Q: What does r²SCAN+SOC give for LaNiRuP2 (space group #119)?
A: The La orbital moment for magnetization along the c axis is -0.009 μ_B and the Ni orbital moment for magnetization along the c axis is 0.007 μ_B.

Task: estimate the DFT-r2SCAN result for MgMnPt2 (space group #65).
Answer: zz component of the Pt electric-field-gradient tensor in its principal axis system 19.0 ×10²¹ V/m² and platinum electric field gradient (EFG) asymmetry parameter 0.02

Task: estimate the r²SCAN+SOC result for NbVPd2 (space group P4/mmm).
Answer: orbital moment of V for a-axis magnetisation -0.011 μ_B

Task: estimate the r²SCAN+rVV10 result for Rb2HgSnTe4 (space group #121).
Answer: √⟨u²⟩ per Cartesian component for Rb at 298 K 0.154 Å, √⟨u²⟩ per Cartesian component for Hg at 298 K 0.175 Å, √⟨u²⟩ per Cartesian component for Sn at 298 K 0.127 Å and √⟨u²⟩ per Cartesian component for Te at 298 K 0.134 Å